Calculated properties

According to revPBE, the (010) surface of Ta2As3P [Cm] (10.0 Å film) (remark: doubtful: it includes the strain energy of another functional's geometry) has a surface energy γ of 1.60 J m⁻². At the DFT-r2SCAN level, Al incorporated on the Si sublattice (Al<sub>Si</sub>) (site 1 of 8) in Sn<sub>3</sub>Si<sub>4</sub> [R3m, no. 160] (x_Al = 12.5%) shows a N(E) within ~0.4 eV of E<sub>F</sub> of 0.168 states/eV per atom. According to DFT-PBE, a slab model of the (001) surface of In (about 7 Å thick, with antimony in place of the outermost indium) has a work function of 4.56 eV. At the vdW-DF level, Cl incorporated on the S sublattice (Cl<sub>S</sub>) (site 3 of 4) in VW<sub>2</sub>NbS<sub>8</sub> [Pmm2, no. 25] (site fraction 1/16) shows a N(E) within ~0.4 eV of E<sub>F</sub> of 0.389 states/eV per atom and a spin polarization P close to the Fermi level of -10.16 %.